| Formula | Case | Theory | Remark | Infrared intensity (per cell, field normal to the surface) [km/mol] |
|---|---|---|---|---|
| hydroxylated (101) face of α-cristobalite SiO2 with 4.9 OH nm⁻² present as single silanols | band of the bend of OH bonded to Hf (the higher in wavenumber of 2 such; one mode per cell) at the reacting site after the step O-Hf(NEtMe)(OH)2* + H2O → O-Hf(OH)3* + HNEtMe (earlier: Hf(NEtMe)4 binds at O-H and loses NEtMe as HNEtMe, then H2O replaces the grafted group's NEtMe with OH, releasing HNEtMe (twice)), 1.6 nm² per periodic cell | r2SCAN+rVV10 | not checked against measurements; the product may have lower forms; less sure, as it couples to atoms that were held | 16 |